Calculated properties

1. fluorine-modified monolayer MoS₂ with 1.4 F per nm², recoil ejection of SF2 from the surface, outward momentum normal to the surface imparted to the entire SF₂ moiety, attached via 3 S–Mo bonds with its S lying 1.35 Å beneath the topmost atom, 1.40 nm² simulation cell, 0 K: r2SCAN meta-GGA average S-Mo bond length to the surface before the kick 2.44 Å, mean internal S-F bond length of the group before the kick 1.71 Å, Σq_Bader of the group before the kick -0.69 e, Bader effective charge of the struck sulfur atom before momentum transfer 0.54 e, pre-recoil average Bader net charge of the molybdenum atoms bonded to it 1.11 e